{"formula": "trigonal Cd4Se3Te", "sg": "P3m1, trigonal", "xc": "PBEsol", "Hill shear modulus [GPa]": 13.95, "polycrystalline Young's modulus (Hill) [GPa]": 38.19, "elastic stiffness coefficient c11 [GPa]": 67.86, "elastic stiffness coefficient c12 [GPa]": 41.68, "elastic stiffness coefficient c13 [GPa]": 34.81, "elastic stiffness coefficient c33 [GPa]": 77.32}